- Ca2Mn2Si2C (I4/mmm): r²SCAN+rVV10 average partial charge on calcium by Bader partitioning 1.31 e, average partial charge on manganese by Bader partitioning 0.76 e, average partial charge on silicon by Bader partitioning -1.36 e, average partial charge on carbon by Bader partitioning -1.44 e
- Zr3Pt4Si4 (Immm): DFT-r2SCAN average partial charge on zirconium by Bader partitioning 1.65 e, average partial charge on platinum by Bader partitioning -1.47 e, average partial charge on silicon by Bader partitioning 0.23 e
- CrAsTe4 (P2/m): r²SCAN+rVV10 average partial charge on chromium by Bader partitioning 0.94 e, average partial charge on arsenic by Bader partitioning 0.13 e, average partial charge on tellurium by Bader partitioning -0.27 e
- Ta8Nb2Au (C2/m): DFT-r2SCAN average partial charge on tantalum by Bader partitioning 0.14 e, average partial charge on niobium by Bader partitioning 0.19 e, average partial charge on gold by Bader partitioning -1.51 e